Calculated properties

When the reaction [C4H9S]* + MoO2Cl2 → Cl* + [C4H9S]MoO2Cl at a full inhibitor layer of butanethiol (bound by BuSH → C4H9S* + H*; 0.7 per nm²) on dried amorphous SiO2 surface exposing strained Si sites (free OH density 1.4 nm⁻²) (surface cell area 1.45 nm², p = 10 Pa) is calculated with transition-state theory on r2SCAN+rVV10 (remark: not checked against measurements; one patch of a glass that a learned potential made; the slab has a lower form; with estimated vibrations), the log₁₀ of the net reaction rate per surface site (s⁻¹) at 250 °C, side reactions ignored is -4.6, the log₁₀ of the net reaction rate per surface site (s⁻¹) at 400 °C, side reactions ignored is -3.8 and the log₁₀ of the net reaction rate per surface site (s⁻¹) at 550 °C, side reactions ignored is -3.2.
We ran transition-state theory on optB88-vdW//r2SCAN+rVV10 on the reaction RuO4 → RuO3* + O* at a full inhibitor layer of 3-hexyne (bound by hexyne → C6H9* + ½ H2; 2.7 per nm²) on bare (111) face of copper (surface cell area 1.48 nm², p = 10 Pa) (remark: not checked against measurements; the inhibitors move aside, over an unknown barrier; the product can fall back, so it assumes a further step that takes 1 s; with estimated vibrations) and found that its log₁₀ of the net reaction rate per surface site (s⁻¹) at 150 °C, side reactions ignored is -4.5, its log₁₀ of the net reaction rate per surface site (s⁻¹) at 250 °C, side reactions ignored is -3.5 and its log₁₀ of the net reaction rate per surface site (s⁻¹) at 350 °C, side reactions ignored is -2.8.
When the reaction O-H* + HfCp(NMe2)3 → O-Hf(C5H5)(NMe2)2* + HNMe2 (HfCp(NMe2)3 = (cyclopentadienyl)tris(dimethylamido)hafnium) at a full inhibitor layer of bis(dimethylamino)dimethylsilane (bound by SiMe2(NMe2)2 + H* → SiC4H12N* + C2H7N; 1.7 per nm²), less one molecule per cell, on a-HfO2 slab with 6.7 surface OH per nm² (surface cell area 1.19 nm², p = 10 Pa) is calculated with transition-state theory on rev-vdW-DF2//r2SCAN+rVV10 (remark: not checked against measurements; from a constrained structure, not a true saddle; one patch of a glass that a learned potential made; with estimated vibrations), the log₁₀ of the net reaction rate per surface site (s⁻¹) at 150 °C, side reactions ignored is 0.3, the log₁₀ of the net reaction rate per surface site (s⁻¹) at 250 °C, side reactions ignored is -1.1 and the log₁₀ of the net reaction rate per surface site (s⁻¹) at 350 °C, side reactions ignored is -2.1.
When the reaction [CH2O3S]H* + RuO4 → [CH2O3S]ORuO2(OH)* at a full inhibitor layer of methanesulfonic acid (bound by MeSO3H + NH2* → CH3SO3* + NH3; 3.4 per nm²), less one molecule per cell, on amorphous Si3N4 film surface with NH2 and NH site densities of 4.3 and 4.3 nm⁻², respectively (surface cell area 1.16 nm², p = 10 Pa) is calculated with transition-state theory on optB88-vdW//r2SCAN+rVV10 (remark: not checked against measurements; an unconfirmed saddle; its edge-sharing tetrahedra may be unusually reactive; one patch of a glass that a learned potential made; the slab has a lower form; with estimated vibrations), the log₁₀ of the net reaction rate per surface site (s⁻¹) at 150 °C, side reactions ignored is -6.9, the log₁₀ of the net reaction rate per surface site (s⁻¹) at 250 °C, side reactions ignored is -5.6 and the log₁₀ of the net reaction rate per surface site (s⁻¹) at 350 °C, side reactions ignored is -6.1.
When the reaction C3H4F3S* + H* → CF3C2H4SH at a full inhibitor layer of CF3C2H4SH (bound by CF3C2H4SH + OH* → C3H4SF3* + H2O; 2.7 per nm²) on a-Al2O3 slab with 7.2 surface OH per nm² (simulation cell cross-section 1.11 nm²) is calculated with transition-state theory on r2SCAN+rVV10 (remark: this method missed its lab check on layers' densities and losses; one patch of a glass that a learned potential made; the loss may only thin the layer; the slab has a lower form), the log₁₀ of the net reaction rate per surface site (s⁻¹) at 150 °C, side reactions ignored is 6.6, the log₁₀ of the net reaction rate per surface site (s⁻¹) at 250 °C, side reactions ignored is 8.9, the log₁₀ of the net reaction rate per surface site (s⁻¹) at 350 °C, side reactions ignored is 10.4 and the log₁₀ of the net reaction rate per surface site (s⁻¹) at 450 °C, side reactions ignored is 11.4.
When the reaction SiH2(NEt2)2 → SiH(NEt2)2* + H* (SiH2(NEt2)2 = bis(diethylamino)silane) at a full inhibitor layer of (dimethylamino)trimethylsilane (bound by SiMe3(NMe2) → SiC5H14N* + ½ H2; 2.0 per nm²), less one molecule per cell, on bare (110) face of molybdenum (surface cell area 1.54 nm², p = 10 Pa) is calculated with transition-state theory on optB88-vdW//r2SCAN+rVV10 (remark: not checked against measurements; assumes that the H is carried off; with estimated vibrations), the log₁₀ of the net reaction rate per surface site (s⁻¹) at 150 °C, side reactions ignored is 4.3, the log₁₀ of the net reaction rate per surface site (s⁻¹) at 250 °C, side reactions ignored is 4.2 and the log₁₀ of the net reaction rate per surface site (s⁻¹) at 350 °C, side reactions ignored is 4.2.
When the reaction MoCl5 → MoCl4* + Cl* at a full inhibitor layer of CF3COOH (bound by CF3COOH → C2O2F3* + ½ H2; 5.6 per nm²) on clean TiN(100) surface (surface cell area 1.78 nm², p = 10 Pa) is calculated with transition-state theory on rev-vdW-DF2//r2SCAN+rVV10 (remark: not checked against measurements; from a constrained structure, not a true saddle; the final products' energy is unknown; with estimated vibrations), the log₁₀ of the net reaction rate per surface site (s⁻¹) at 250 °C, side reactions ignored is -29.9, the log₁₀ of the net reaction rate per surface site (s⁻¹) at 400 °C, side reactions ignored is -23.7 and the log₁₀ of the net reaction rate per surface site (s⁻¹) at 550 °C, side reactions ignored is -19.8.
When the reaction [C2H5O]* + Hf(NMe2)4 → NMe2* + [C2H5O]Hf(NMe2)3 (Hf(NMe2)4 = tetrakis(dimethylamido)hafnium) at a full inhibitor layer of ethanol (bound by EtOH → C2H5O* + ½ H2; 5.7 per nm²), less one molecule per cell, on bare (0001) face of ruthenium (surface cell area 1.57 nm², p = 10 Pa) is calculated with transition-state theory on rev-vdW-DF2//r2SCAN+rVV10 (remark: not checked against measurements; from a constrained structure, not a true saddle; the separated products may be too high; the top may be a constrained point on the way into the layer; with estimated vibrations), the log₁₀ of the net reaction rate per surface site (s⁻¹) at 150 °C, side reactions ignored is -16.9, the log₁₀ of the net reaction rate per surface site (s⁻¹) at 250 °C, side reactions ignored is -14.9 and the log₁₀ of the net reaction rate per surface site (s⁻¹) at 350 °C, side reactions ignored is -13.6.